Simulation summary

Sr2La2O5 [Cmce, orthorhombic]
functional: r2SCAN shifted to the HSE06 gap
refractive index at 589 nm (along a): 2.01
refractive index at 589 nm (along b): 2.05
refractive index at 589 nm (along c): 2.04

Cu2MoTe4 [I-42m, tetragonal]
functional: r2SCAN+rVV10
electron effective mass: 1.10 m_e

MgAl2O4 [Imma]
functional: r²SCAN
elastic constant (C11): 396 GPa
elastic constant (C12): 75.7 GPa
elastic constant (C13): 153 GPa
elastic constant (C22): 409 GPa
elastic constant (C23): 145 GPa
elastic constant (C33): 346 GPa

UIrGe [Pnma]
functional: r²SCAN
shear modulus: 53.7 GPa
Young's modulus: 145 GPa
Poisson ratio: 0.34
density: 14.6 g/cm³
hydrostatic bulk modulus: 151 GPa
universal anisotropy index: 0.24

Ca2Mg3Au4 [P21/c, monoclinic]
functional: r²SCAN
states at Fermi level with spin-orbit coupling: 0.38 per eV per atom

K2DyBiS4 [P2/m, monoclinic]
functional: r2SCAN+rVV10
remark: 4f levels left out
calculated least direct gap: 2.61 eV

Ag3Fe(CN)6 (silver ferricyanide) [P-31m, trigonal]
functional: r2SCAN shifted to the HSE06 gap
calculated onset above band gap: 0.05 eV
onset of direct absorption at 10 per μm: 3.89 eV
direct absorption at 589 nm: 0.00 per μm
efficiency of an ideal solar cell 0.5 μm thick by direct absorption: 11.6 %

V2Co2Ir2ZnAl [P-4m2]
functional: r²SCAN
magnetic moment: 0.0 μB/atom

Ta5Mo2 [P-1, triclinic]
functional: r²SCAN
field gradient Vzz (Mo): -1.72 ×10²¹ V/m²
field gradient's asymmetry (Mo): 0.36
quadrupole coupling size (Mo): 0.914 MHz
highest NQR line (Mo): 0.267 MHz

Bi2Sn4Se7 [C2/m, monoclinic]
functional: r2SCAN+rVV10
mean Bader basin volume (Bi): 24.3 Å³
mean Bader basin volume (Sn): 23.6 Å³
mean Bader basin volume (Se): 32.3 Å³

Ni3PdN [Pm-3m]
functional: r²SCAN
mean Bader basin volume (Ni): 9.8 Å³
mean Bader basin volume (Pd): 16.3 Å³
mean Bader basin volume (N): 7.8 Å³

YMg2Al9 [R-3m]
functional: r²SCAN
interband ε2 (3 eV): 14
interband ε2 (5 eV): 3.1

Ca4AuSnN2 [Amm2, orthorhombic]
functional: r²SCAN
bulk modulus: 56 GPa

CrB4 (chromium tetraboride) [Immm, orthorhombic]
functional: r²SCAN
absorption of a small sphere in water (400 to 700 nm): 7.6 μm²/μm³
absorption of a small sphere in water (700 to 1350 nm): 4.5 μm²/μm³

La5CO4 [Immm, orthorhombic]
functional: r²SCAN
formation energy: -2.5 eV/atom

LiRhPdIn [F-43m]
functional: r²SCAN
volume: 15 Å³/atom